| Compound | Space group | Case | Functional | Result |
|---|---|---|---|---|
| lithium hexafluoromolybdate(IV) | P312 | biaxial ε∥ = -1%, (0001) plane | WC | magnetic moment 0.2 μB per atom |
| Al6Ir5 | Immm | - | GGA-PBEsol | elastic Debye temperature 417.0 K |
| Cd2SeTe | P4/nmm | +3% axial strain in the [100] direction | r²SCAN | volume 26 Å³ per atom |
| Cs2GeI4 | I4/mmm | - | r²SCAN | volume 48 Å³ per atom |